{"formula": "cubic Sc2O3", "case": "Al at the Sc position paired with the O vacancy (Al_{Sc}–V_{O})", "xc": "r2SCAN", "binding energy E_b (> 0 is attractive) for Al_{Sc}^{0} + V_{O}^{2+} -> (Al_{Sc}–V_{O})^{2+} [eV]": 0.60, "binding energy E_b (> 0 is attractive) for Al_{Sc}^{0} + V_{O}^{+} -> (Al_{Sc}–V_{O})^{+} [eV]": 0.24, "binding energy E_b (> 0 is attractive) for Al_{Sc}^{0} + V_{O}^{0} -> (Al_{Sc}–V_{O})^{0} [eV]": 0.07, "binding energy E_b (> 0 is attractive) for Al_{Sc}^{0} + V_{O}^{-} -> (Al_{Sc}–V_{O})^{-} [eV]": 0.04}
{"formula": "monoclinic ZrO2", "sg": "P2_1/c", "case": "Al at the Zr position paired with the O vacancy (Al_{Zr}–V_{O})", "xc": "r2SCAN", "binding energy E_b (> 0 is attractive) for Al_{Zr}^{0} + V_{O}^{2+} -> (Al_{Zr}–V_{O})^{2+} [eV]": 0.95, "binding energy E_b (> 0 is attractive) for Al_{Zr}^{-} + V_{O}^{2+} -> (Al_{Zr}–V_{O})^{+} [eV]": 1.14, "binding energy E_b (> 0 is attractive) for Al_{Zr}^{-} + V_{O}^{+} -> (Al_{Zr}–V_{O})^{0} [eV]": 0.57, "binding energy E_b (> 0 is attractive) for Al_{Zr}^{-} + V_{O}^{0} -> (Al_{Zr}–V_{O})^{-} [eV]": 0.09}
{"formula": "monoclinic HfO2", "case": "N at the O position paired with Si at the Hf position (N_{O}–Si_{Hf})", "xc": "r2SCAN", "remark": "N_O–Si_Hf(+5) can rearrange into a lower defect", "binding energy E_b (> 0 is attractive) for N_{O}^{4+} + Si_{Hf}^{+} -> (N_{O}–Si_{Hf})^{5+} [eV]": 2.22}
{"formula": "hexagonal La2O3", "case": "Ge at the La position paired with a native O interstitial (Ge_{La}–O_{i})", "xc": "PBE0", "remark": "the host may rearrange around Ge_La–O_i(-3)", "binding energy E_b (> 0 is attractive) for Ge_{La}^{-} + O_{i}^{2-} -> (Ge_{La}–O_{i})^{3-} [eV]": 0.58}